1. GePd3 (Pnma): r²SCAN C11 154 GPa, C12 133 GPa, C13 130 GPa, C22 223 GPa, C23 154 GPa, C33 207 GPa
2. Pt2RhTe6 (P-31m): r²SCAN+rVV10 C11 161 GPa, C12 53.3 GPa, C13 31.2 GPa, C33 58.8 GPa, C44 31.8 GPa, C15 15.4 GPa
3. AlIr2Y2 (Immm): r²SCAN C44 21.0 GPa, C55 36.4 GPa, C66 62.5 GPa
4. Nb21S8 (I4/m): r²SCAN C11 292 GPa, C12 155 GPa, C13 130 GPa, C33 317 GPa, C44 89.1 GPa, C66 75.3 GPa
5. InAl4S7 (Pmn21): r²SCAN C44 13.5 GPa, C55 19.3 GPa, C66 13.2 GPa
6. AsNiO3 (P1): r²SCAN+U C24 2.6 GPa, C25 19.1 GPa, C26 -21.6 GPa, C34 -0.3 GPa, C35 31.7 GPa, C36 -9.8 GPa
7. PdRhY3 (P-1): r²SCAN C45 6.2 GPa, C46 0.8 GPa, C56 3.0 GPa
8. BCa2P2Ru2 (C2/m): r²SCAN C46 -5.0 GPa
9. GaMgRu (Amm2): r²SCAN C11 235 GPa, C12 99.5 GPa, C13 65.4 GPa, C22 203 GPa, C23 94.8 GPa, C33 246 GPa
10. As2MoTi (Pmc2_1): r²SCAN C11 191 GPa, C12 105 GPa, C13 85.4 GPa, C22 263 GPa, C23 127 GPa, C33 227 GPa
11. HoPt2Si (Pnma): r²SCAN C44 51.4 GPa, C55 77.9 GPa, C66 37.9 GPa
12. Mg2ZrRh4Ga (P4/mmm): r²SCAN C11 268 GPa, C12 106 GPa, C13 122 GPa, C33 264 GPa, C44 79.3 GPa, C66 88.0 GPa
13. BiLa4Sb2 (I-42d): r²SCAN+rVV10 C11 99.0 GPa, C12 22.6 GPa, C13 23.0 GPa, C33 99.9 GPa, C44 23.6 GPa, C66 22.9 GPa
14. NiPd2Y8 (C2/m): r²SCAN C11 85.1 GPa, C12 34.6 GPa, C13 47.1 GPa, C22 92.8 GPa, C23 39.0 GPa, C33 84.9 GPa
15. La2Ni3RuSi4 (P-4m2): r²SCAN C11 247 GPa, C12 76.6 GPa, C13 95.8 GPa, C33 182 GPa, C44 98.9 GPa, C66 72.1 GPa
16. AsBa2OPZn2 (Cm): r²SCAN C11 120 GPa, C12 23.4 GPa, C13 35.8 GPa, C22 136 GPa, C23 39.2 GPa, C33 81.4 GPa
17. NiPtZn (Cm): r²SCAN C11 288 GPa, C12 171 GPa, C13 132 GPa, C22 263 GPa, C23 163 GPa, C33 282 GPa
18. Ni3Sn(PO4)4 (Pm): r²SCAN+U C44 57.2 GPa, C55 52.7 GPa, C66 41.1 GPa, C15 -1.1 GPa, C25 1.9 GPa, C35 -0.9 GPa
19. Ruddlesden-Popper CoO4Sr2: r²SCAN+U C11 202 GPa, C12 56.2 GPa, C13 83.3 GPa, C33 230 GPa, C44 58.3 GPa, C66 73.0 GPa
20. CaFMgO4V (C2/c): r²SCAN (remark: elastically unstable) C46 24.3 GPa
21. Ca3Ni2Sn3 (C2/m): r²SCAN C11 77.8 GPa, C12 55.3 GPa, C13 17.3 GPa, C22 109 GPa, C23 36.7 GPa, C33 74.0 GPa
22. La4ScTe5 (R-3m): r²SCAN+rVV10 C11 94.2 GPa, C12 33.2 GPa, C13 56.5 GPa, C33 78.7 GPa, C44 50.6 GPa, C14 27.3 GPa
23. F3Nb2O3 (R-3m): r²SCAN C11 250 GPa, C12 95.2 GPa, C13 132 GPa, C33 188 GPa, C44 116 GPa, C14 -61.4 GPa
24. B2H2In2O18P4Rb2 (P-1): r²SCAN C11 114 GPa, C12 36.7 GPa, C13 47.5 GPa, C22 78.9 GPa, C23 59.3 GPa, C33 116 GPa
25. CuLa2O12Se4 (P2_1/c): r²SCAN C11 61.0 GPa, C12 33.2 GPa, C13 31.8 GPa, C22 112 GPa, C23 46.5 GPa, C33 119 GPa
26. GeN4Sr4 (C2/c): r²SCAN C44 40.0 GPa, C55 44.2 GPa, C66 -0.1 GPa, C15 -15.8 GPa, C25 2.1 GPa, C35 16.8 GPa
27. CuLuS3Sr (Cmcm): r²SCAN C11 148 GPa, C12 39.7 GPa, C13 26.6 GPa, C22 99.1 GPa, C23 34.3 GPa, C33 125 GPa
28. Cu2O2Pb (C2/c): r²SCAN C11 98.1 GPa, C12 52.8 GPa, C13 58.1 GPa, C22 69.7 GPa, C23 44.1 GPa, C33 97.3 GPa
29. Bi3SbTe6 (R-3m): r²SCAN+rVV10 C11 71.5 GPa, C12 18.9 GPa, C13 18.5 GPa, C33 32.6 GPa, C44 20.0 GPa, C14 10.4 GPa
30. Ba4Bi2S (I4/mmm): r²SCAN+rVV10 C11 73.1 GPa, C12 3.9 GPa, C13 12.6 GPa, C33 65.9 GPa, C44 8.4 GPa, C66 9.1 GPa
31. O24P6SbTa3 (R3): r²SCAN C11 101 GPa, C12 38.1 GPa, C13 40.1 GPa, C33 70.6 GPa, C44 47.2 GPa, C14 -16.6 GPa
32. Y6Ge3TeSe2 (C2/m): r²SCAN+rVV10 C46 -8.6 GPa